Calculated properties

BaO (barium oxide) (space group P6_3/mmc); the study of doping limits (r2SCAN, against HSE06's band edges); p-type doping limit relative to the valence band maximum -0.04 eV; n-type Fermi-level pinning position below the conduction band edge -0.41 eV
Cd2Al2O5 (space group Ima2); the study of doping limits (r2SCAN, against HSE06's band edges); p-type doping limit relative to the valence band maximum 0.64 eV